First-principles data

We ran r2SCAN ΔSCF on HSE06+D3(BJ) geometries on an O atom (bonded to 3 Hf at 2.04 to 2.51 Å; 1.9 Å from the defect's centre; 2.8 Å into the amorphous HfO2 from the interface) at an O vacancy (charge +2; 2.1 Å into the amorphous HfO2 from the interface) in a stack of amorphous HfO2 on monolayer WS2 (remark: atoms' shifts narrowly missed their lab check; one small model of the interface; includes a wider rearrangement of the stack) and found that its core-level O 1s binding-energy shift (relative to the mean line inside the amorphous HfO2 without the defect) is 0.44 eV.

We ran LAK on r2SCAN geometries on an In atom (bonded to 5 O at 2.08 to 2.33 Å) in amorphous In-Ga-Zn-O (In:Ga:Zn = 5:1:6) (sample 5, generated by quenching, no defect introduced) (remark: such values missed their lab check, which had only other elements; a learned potential made the glass) and found that its quadrupole coupling C_Q of ¹¹⁵In is 303 MHz.